formula & symmetry & case & functional & remark & result \\
\hline
ZrV$_2$Ru$_3$(110) slab & P4/mmm & 8.4-Å-thick slab & DFT (r2SCAN) & - & surface energy per unit area 2.56 J/m² \\
TaVWSi$_6$(110) slab & Fmm2 & 7.9-Å-thick slab & PET-OMAD-S (machine-learned potential) & - & surface energy per unit area 2.59 J/m² \\
La$_{12}$In$_3$Al & P4/mmm & yttrium substitutional on lanthanum (Y$_{La}$) (site 3 of 5), site fraction 1/24 & DFT (r2SCAN) & - & lattice parameter along the a axis 5.022 Å; unit-cell edge length c 20.35 Å; ⟨d$_{NN}$⟩ (dopant site, 12-fold coordination) 3.562 Å; atomic volume change ΔΩ/Ω$_0$ -0.483 % \\
Ta$_4$MoWCo$_{10}$ & Fmmm & - & MS-B86bl & - & ΔH$_f$ -0.11 eV per atom \\
Ca4PdN2 & Cmcm & Sc substituting for Ca (4-fold site), 1 in 16 & DFT (PBEsol) & - & substitutional energy -0.69 eV \\
Rb$_2$AuBi & Cmcm & manganese substitutional on gold (Mn$_{Au}$), site fraction 1/8 & DFT (r2SCAN) & - & total spin moment per cell 4 μB; largest local spin magnetic moment μ$_{spin}$ 4.169 μB \\
MgHf4In5 & P4/mmm & (101) surface, 9.2 Å film & DFT (r2SCAN) & - & computed energy gap 0.00 eV \\
NaTmS$_2$(11$\bar{2}$0) slab & R$\bar{3}$m & 3.9-Å-thick slab & DFT (PBEsol) & - & surface energy per unit area 0.73 J/m² \\
RbCu$_2$I$_3$ & Pnma & - & hybrid DFT (HSE06) & - & lattice parameter along the a axis 14.38 Å; unit-cell parameter b 5.506 Å; unit-cell edge length c 10.98 Å; calculated density 4.532 g/cm3; average nearest-neighbor distance ⟨d$_{NN}$⟩ 2.827 Å; shortest interatomic distance 2.625 Å \\
Na$_2$FeSe$_2$ & Ibam & - & DFT (PBEsol) & not the ground state & computed energy of the lowest unoccupied state relative to the highest occupied state 0.143 eV; computed largest spacing between adjacent energy levels near the Fermi level 0.473 eV \\
Y$_2$Ni$_2$Sn & - & (010) slab, ~11 Å thick & rMS-RPBEl & - & vacuum work function 3.67 eV \\
LaRhAl$_2$ & - & (001) slab, ≈11-Å-thick layer, indices in the ordered crystal's lattice basis & DFT (PBEsol) & - & lattice parameter along the a axis 4.272 Å; unit-cell parameter b 10.21 Å; average nearest-neighbor distance ⟨d$_{NN}$⟩ 2.580 Å; separation of the outermost nuclei along the surface normal 9.732 Å \\
NaAgIn$_2$Te$_4$ & I$\bar{4}$ & zinc substitutional on silver (Zn$_{Ag}$), site fraction 1/4 & DFT (r2SCAN) & - & substitutional energy 0.30 eV \\
Mg2ZnBN3 & I4/mmm & - & MACE-MPA-0 (machine-learned potential) & - & shear sound speed (polycrystalline) 3.708 km s⁻¹; Debye temperature derived from elastic moduli 557.5 K \\
Co$_2$Pt$_3$ & I4/mmm & - & DFT (PBEsol) & - & lattice parameter along the a axis 2.686 Å; unit-cell edge length c 18.56 Å; calculated density 17.44 g/cm3; average nearest-neighbor distance ⟨d$_{NN}$⟩ 2.597 Å; shortest interatomic distance 2.587 Å \\
Ba$_3$Mg$_4$Au$_4$ & Immm & - & hybrid DFT (HSE06) & - & electronic density of states near the Fermi level (within about 0.4 eV) 0.473 states/eV per atom \\